Simulation summary

According to r2SCAN, TaVSn [I4mm] has a plasma frequency of 3.63 eV, a rms Fermi velocity of 4.89 ×10⁵ m/s, a resistivity times mean free path of 19.0 ×10⁻¹⁶ Ω m², a lowest plasma frequency of 3.50 eV, a highest plasma frequency of 3.87 eV and a resistivity times mean free path along best axis of 17.4 ×10⁻¹⁶ Ω m². At the r2SCAN+rVV10 level, TiPtBi [R-3m] shows a plasma frequency of 2.42 eV, a rms Fermi velocity of 3.12 ×10⁵ m/s, a resistivity times mean free path of 28.3 ×10⁻¹⁶ Ω m², a lowest plasma frequency of 1.65 eV, a highest plasma frequency of 2.73 eV and a resistivity times mean free path along best axis of 23.7 ×10⁻¹⁶ Ω m². According to r2SCAN, BiCoSe2 [R-3m] has a plasma frequency of 4.74 eV, a rms Fermi velocity of 11.4 ×10⁵ m/s, a resistivity times mean free path of 25.4 ×10⁻¹⁶ Ω m², a lowest plasma frequency of 1.46 eV, a highest plasma frequency of 5.71 eV and a resistivity times mean free path along best axis of 17.6 ×10⁻¹⁶ Ω m². According to r2SCAN, La2RuZn6 [C2/m] has a plasma frequency of 2.94 eV, a rms Fermi velocity of 4.21 ×10⁵ m/s, a resistivity times mean free path of 26.4 ×10⁻¹⁶ Ω m², a lowest plasma frequency of 2.70 eV, a highest plasma frequency of 3.29 eV and a resistivity times mean free path along best axis of 22.7 ×10⁻¹⁶ Ω m².